Calculated properties

Calculations on SiGe (F-43m) with Se on 3.12% of the Si sites (7.3×10²⁰ cm⁻³) (ordered alloy, periodic array of neutral dopants, at the undoped r2SCAN lattice, site symmetry -43m, no spin-orbit coupling) with HSE06 on r2SCAN geometries (remark: not checked against measurements; its carriers are neither clearly free nor bound) yield an energy of the conduction valley at L relative to the band edge (undoped host) of 0.427 eV.